compound; space group; functional; cell volume per atom [Å3/atom]
RuCoAl2; Fm-3m; PET-OMat-S (machine-learned potential); 12.6